Crystal; Case; Functional; Remark; Result
the reaction Al(CH3)2Cl* → Al(CH3)2* + Cl* on Al/Ni-terminated NiAl(110) precovered with 22.4 Ni per nm²; 0.94 nm² cell; harmonic transition-state theory on RPBE//rev-vdW-DF2; "an adsorbed state may be short-lived; the surface itself rearranges; the layer rearranges into a lower form than its reference; the layer rearranges into a higher form than its reference, and a lower one may exist"; log10 k_b (s⁻¹ per site, unit coverages) at 300 °C 7.1
amorphous indium gallium zinc oxide with an atomic ratio of In:Ga:Zn = 10:1:1; "In atom (neighbours O at 2.04, 2.08, 2.18, 2.24, 2.27 and 2.53 Å; nearest metal In at 3.12 Å), quenched sample no. 5, free of defects"; HSE06 ΔSCF on r²SCAN geometries; "not checked against measurements; a learned potential made the glass"; XPS chemical shift ΔE_b of the In 3d level relative to its mean in the defect-free film -0.28 eV
gallium on the arsenic site near the Al2O3/In0.5Ga0.5As(110) interface; 0.7 Å into the In0.5Ga0.5As from interface 1, the upper (110) face of In0.5Ga0.5As against Al2O3, at a site bonded to 1 Al + 2 Ga + 1 In; HSE; "one site in one model; one charge is only metastable; includes a wider rearrangement of the stack; this method missed its lab check"; "ε(+2/+1) − E_VBM, In0.5Ga0.5As -0.06 eV; E_c − E(+2/+1), In0.5Ga0.5As 0.58 eV; thermodynamic charge-state transition energy (+2/+1) measured from the valence band top of amorphous Al2O3 4.04 eV; trap level (+2/+1) below E_C of a-Al2O3 1.39 eV"
a bilayer of GaSe-type GaInS2 (S-Ga-In-S from the bottom) on SnSe2 midway between AbC AbbA and AbC BccB stacking; sites lettered from the bottom, anions in capitals, strained to a common lattice; optB86b-vdW; not checked against measurements; potential step (top vacuum minus bottom vacuum) -253.3 mV